tetragonal ordered BaZr0.5Hf0.5O3 (P4/mmm, tetragonal); PET-MAD-S 1.6 (machine-learned potential); G_VRH 103.0 GPa; E_VRH 253.8 GPa; c11 324.0 GPa; c12 74.29 GPa; c13 74.47 GPa; c33 323.1 GPa
monoclinic ordered In0.25Ga0.5Al0.25As (Pm, monoclinic); GGA-PBEsol; volume per atom 24 Å³ per atom